At the r2SCAN meta-GGA level, Nd2MgNi2 [P4/mbm, #127] shows a V/N of 21.7 Å³ per atom.